Computed values

Formula	System	Theory	Remark	log10 of the ratio of the uptake rate on W(110) to that on SiO2 at 150 °C	log10 of the ratio of the uptake rate on W(110) to that on SiO2 at 250 °C
clean W(110) surface versus an a-SiO2 surface with 4.1 OH groups per nm²	initial uptake of tetrakis(dimethylamido)zirconium after the inhibitor acetic acid (100 Pa; a layer with a one-molecule gap in each cell wherever it stays), p_precursor = 10 Pa	transition-state theory on r2SCAN+rVV10 (no better than guessing on published processes)	this method missed its lab check on sticking probabilities; first steps on ideal surfaces, not a film's selectivity; one patch of a glass that a learned potential made; the slab has a lower form; this approach missed its lab check on selectivity; uptake on SiO2 is rough; uptake on W(110) is rough	-27.0	-22.9